Computed values

| formula | space group | theory | calculated width of the largest electronic gap close to EF [eV] | calculated HOMO-LUMO energy gap ΔEHL [eV] | highest spin moment of any atom [μB] |
|---|---|---|---|---|---|
| CrAsSe | P213 | N12-SX | 1.861 | 1.861 | 2.904 |